Simulation summary

## magnesium diselenite in Pbcn, neutral magnesium interstitial, supercell of 32 atoms
PBE0 results
calculated widest DOS gap near the Fermi level EF: 4.748 eV
calculated gap between the highest occupied and lowest unoccupied levels: 4.748 eV